Calculated properties

Compound	Space group	Functional	Result
SrAgAlGe2	I-4m2, tetragonal	r2SCAN meta-GGA	plasma energy 3.56 eV; Fermi velocity vF (rms) 5.26 ×10⁵ m/s; λ × ρ0 22.7 ×10⁻¹⁶ Ω m²; minimum plasma frequency 3.43 eV; plasma frequency along the direction where it is highest 3.63 eV; ρλ product along the best axis 21.7 ×10⁻¹⁶ Ω m²
NaGd(SeO4)2	P-1, triclinic	r2SCAN meta-GGA	hole effective mass at 21 degrees from the direction perpendicular to the ab plane 3.7 m_0; mh* at 15° from [111] 6.7 m_0; mh* at 13° from [1−10] 46 m_0